Rh (space group Fm-3m), Al-N pair (Al on Rh's site and interstitial N), 108-site supercell, 4.27 Å apart, sharing 1 host neighbour, N beside 6 Rh | DFT (r2SCAN) | shortest N-Rh distance 2.00 Å